According to r2SCAN+rVV10 with HSE06 band edges, rhombohedral CsICl$_2$(12$\bar{3}$2) with a trigonal CaI$_2$(0001) overlayer has a valence band offset ΔE$_v$ (positive if lower in CsICl$_2$) of -0.0544 eV and a conduction band offset ΔE$_c$ (positive if lower in CsICl$_2$) of 1.02 eV.